{"compound": "copper oxychloride (Cu₂(OH)₃Cl)", "space_group": "P2₁/c", "experimental value": "refractive index 1.842 (clinoatacamite, at 589 nm, least principal value)", "method": "r2SCAN shifted to the HSE06 gap", "principal refractive index at 589 nm (axis inclined 29° to c)": 1.82, "index of refraction along b at a wavelength of 589 nm": 1.88, "index of refraction at 589 nm along a principal axis tilted 56° from a": 1.90}